Compound  Space group  Case  Theory  Average outward breathing displacement of the defect's nearest neighbours [Å]  Maximum host-atom displacement Δr_max [Å]
ordered In0.2Ga0.8As0.2Sb0.8  Cm, #8  neutral arsenic antisite on the antimony site (site 3 of 4), 30-atom cell  DFT (r2SCAN)  -0.138  0.145
Ga2Al2NP3  R3m, #160  neutral phosphorus vacancy (next to 3 Al and 1 Ga), 32-atom cell  DFT (r2SCAN)  -0.132  0.259
ZrCo3Ni3Ge6  P31m  neutral Co vacancy, 39-atom cell  DFT (r2SCAN)  -0.048  0.104
Mo2STe3  P-6m2  neutral S-on-Mo antisite (site 2 of 3), 36-atom cell  r2SCAN+rVV10  0.135  0.297